Calculated properties

According to r2SCAN with HSE06 band edges, Cl on O's site in Bi3SbO7 (space group P-1) (site 2i at 0.47 0.38 0.18, in the growth that favours it most) has a formation energy for E_F in the middle of the band gap of 1.84 eV.
At the r2SCAN level, Ge_Al–F_O in sapphire (Al2O3) shows a relative energy of the most stable configuration found at 3.22 Å separation (q = +2, closest pair set to zero) of -0.23 eV, a relative energy of the most stable configuration found at 3.43 Å separation (q = +2, closest pair set to zero) of -0.25 eV, a relative energy of the most stable configuration found at 3.56 Å separation (q = +2, closest pair set to zero) of -0.27 eV, a relative energy of the most stable configuration found at 3.86 Å separation (q = +2, closest pair set to zero) of -0.23 eV, a relative energy of the most stable configuration found at 4.16 Å separation (q = +2, closest pair set to zero) of -0.21 eV and a relative energy of the most stable configuration found at 4.33 Å separation (q = +2, closest pair set to zero) of -0.28 eV.
At the r2SCAN+rVV10 level, CsLiGeSe3 (space group C2/m) shows an atomic volume of 34.1 Å³/atom.
At the r2SCAN+U level, the WOF3(1 0 0) surface (space group P2_12_12_1) (outermost layer F (out of OF), subsurface F, F, W, O (out of OF), OF, W, F, F, F, F, W, OF and OF, from the bulk band edges) shows an ionisation energy of 8.22 eV.
At the r2SCAN+rVV10 with HSE06 band edges level, F_Te in GaAlTe3 (space group Cc) (site 4a at 0.4 0.08 0.65) (remark: further charges may be stable) shows an E_ZPL (electron capture, initial charge +1) of 0.73 eV, a lattice relaxation energy for electron capture by the +1 charge state of 0.71 eV, a ⟨ħω⟩ (e⁻ capture, initial q = +1) of 19 meV, a lower-bound estimate of the Huang–Rhys parameter S for electron trapping in charge state +1 of 38.4 and a classical electron capture barrier for charge state +1 of 0.00 eV.
According to r2SCAN+rVV10 with HSE06 band edges, V_Ge in Ga2GeTe (space group I-42d) (in the growth that favours it most) has a formation energy for E_F in the middle of the band gap of 2.02 eV.
According to r2SCAN, the V12CrSi3(1 0 0) surface (space group Pmmm) (outermost layer V4Si2, subsurface 2 V) has a workfunction of 4.25 eV.
According to r2SCAN, the CaBi2O4(0 0 1) surface (space group C2/m) (outermost layer O, subsurface Bi) has a specific surface energy of 0.26 J/m2.